DFT-r2SCAN run on Nb3Rh4Pd (space group Pmma) finished: mean Bader charge on niobium atoms = 1.16 e, mean Bader charge on rhodium atoms = -0.76 e, mean Bader charge on palladium atoms = -0.47 e
DFT-r2SCAN run on CaIrZn4 (space group Pmma) finished: dip position in the reflection spectrum = 410 nm, reflectivity at the dip wavelength = 41 %
r2SCAN+rVV10 run on KGdHgSe3 (space group Cmcm) finished: mean local plus induced spin moment per Gd atom = 7 μ_B
DFT-r2SCAN run on LaY3B24 (space group Cmmm) finished: real part of the dielectric function at 633 nm = 0.96, optical dielectric constant (imaginary part, 633 nm) = 1.3
DFT-r2SCAN run on K2LiGa3F12 (space group R-3m) finished: electric field gradient Vzz at K = 0.51 ×10²¹ V/m², EFG asymmetry (K) = 0.00, magnitude of the K quadrupole coupling constant = 0.738 MHz, maximum potassium nuclear quadrupole resonance (NQR) frequency = 0.369 MHz, electric field gradient Vzz at Li = 0.049 ×10²¹ V/m², EFG asymmetry (Li) = 0.00
DFT-r2SCAN run on silver yttrium molybdate (YAgMo2O8) (space group P-1) finished: cell volume per atom = 13.1 Å3/atom
r2SCAN shifted to the HSE06 gap run on Na2Cd3(P2O7)2 (space group P-1) finished: energy at which direct absorption first reaches 1 per micrometre = 6.14 eV, calculated energy difference ΔE (absorption onset minus band gap) = 1.01 eV, energy at which direct absorption first reaches 10 per micrometre = 6.95 eV, coefficient of direct absorption for 589 nm light = 0.00 per μm, maximum theoretical PV efficiency for a 0.5-micrometer-thick absorber (direct absorption only) = 0.0 %
r2SCAN+rVV10 shifted to the HSE06 gap run on CsLa2CuS4 (space group Cmcm) finished: RI at 589 nm (along a) = 2.50, refractive index for 589 nm light polarised parallel to the b-axis = 2.42, refractive index nc at 589 nm = 2.59
DFT-r2SCAN run on LaFeSiN (space group P4/nmm) finished: ΔHf = -1.02 eV atom⁻¹
DFT-r2SCAN run on TiCr3Ge2C2 (space group P3m1) finished: N_3d(EF) of Ti in states/(eV·Ti atom) = 0.59, N_3d(EF) of Cr in states/(eV·Cr atom) = 0.85, N_4s(EF) of Ge in states/(eV·Ge atom) = 0.025, N_4p(EF) of Ge in states/(eV·Ge atom) = 0.29, N_2p(EF) of C in states/(eV·C atom) = 0.067
DFT-r2SCAN run on Ru2NbSn (space group I4/mmm) finished: color coordinate L* = 80, a* = -1, CIE b* = -4, metric chroma C*ab = 4
DFT-r2SCAN run on La2RuCu3Ga4 (space group P-4m2) finished: plasma energy = 3.75 eV, root mean square (RMS) electron velocity on the Fermi surface = 4.47 ×10⁵ m/s, ρ0λ product = 16.8 ×10⁻¹⁶ Ω m², smallest intraband plasma frequency = 2.35 eV, largest principal plasma frequency = 4.29 eV, resistivity–mean free path product along the best axis = 13.3 ×10⁻¹⁶ Ω m²
DFT-HSE06 run on Ca2CrVO7 (space group Cm) finished: maximum magnitude of the atomic-sphere moment μ(Cr) = 0.77 μ_B
r2SCAN+rVV10 run on C13H13N (space group P21) finished: electric field gradient Vzz at N = -9.13 ×10²¹ V/m², EFG asymmetry (N) = 0.19, magnitude of the N quadrupole coupling constant = 4.51 MHz, maximum nitrogen nuclear quadrupole resonance (NQR) frequency = 3.60 MHz
r2SCAN+U run on TlMn(PO4)2 (space group R-3) finished: magnetic moment per atom = 0.22 μ_B/atom
r2SCAN+U run on Zn2Co3O8 (space group P6_3mc) finished: energy separation to the next valence band of the same spin = 0.00 eV
r2SCAN+rVV10 run on Cs2SiSe2S (space group C2/m) finished: DOS-weighted average of E − E_VBM over occupied S 3p states = -2.85 eV
r2SCAN+U run on Bi3CoO7 (space group Ama2) finished: ΔHf = -1.17 eV atom⁻¹
DFT-r2SCAN run on LiBa2Fe2N3 (space group C2/c) finished: mean Li Bader volume = 3.6 Å³, mean Ba Bader volume = 26.1 Å³, mean Fe Bader volume = 15.8 Å³, mean N Bader volume = 16.6 Å³
DFT-r2SCAN run on LaAgAl5 (space group P4/mmm) finished: Al 3p orbital occupancy per atom = 2.0, barycentre of the filled part of the Al 3p band referenced to the Fermi energy = -3.37 eV
DFT-r2SCAN run on HfNi4Al3 (space group R-3m) finished: real part of the dielectric function at 633 nm = 0.21, optical dielectric constant (imaginary part, 633 nm) = 15
DFT-r2SCAN run on La3Cu2Al4 (space group C2/m) finished: C46 = 4.5 GPa
DFT-r2SCAN run on Sc4Cu2ZnGa (space group R-3m) finished: mean Sc Bader volume = 11.9 Å³, mean Cu Bader volume = 22.6 Å³, mean Zn Bader volume = 23.8 Å³, mean Ga Bader volume = 26.3 Å³
r2SCAN+U run on SrMnCr2O8 (space group P-3m1) finished: effective mass of holes in the a–b plane = 4.8 m_e, hole effective mass along c = 31 m_e